DFT results

According to PBE0-D3(BJ), the gas-phase reaction As(SiMe3)3 → As(SiMe3)2 + SiMe3 has an As-Si bond length to the leaving ligand in the reactant of 2.355 angstrom, a total Wiberg-Mayer bond index to the leaving ligand of 0.94, a relaxed force constant of the bond that breaks of 160 N/m, a net charge on the dissociating ligand in the undissociated reactant from Bader analysis of 0.50 e and a De (frozen fragment geometries) of 310 kJ/mol. At the PBE0-D3(BJ) level, the gas-phase reaction As(SiH3)Cl2 → AsCl2 + SiH3 shows an As-Si bond length to the leaving ligand in the reactant of 2.395 angstrom, a total Wiberg-Mayer bond index to the leaving ligand of 0.95, a relaxed force constant of the bond that breaks of 153 N/m, a net charge on the dissociating ligand in the undissociated reactant from Bader analysis of 0.48 e and a De (frozen fragment geometries) of 241 kJ/mol.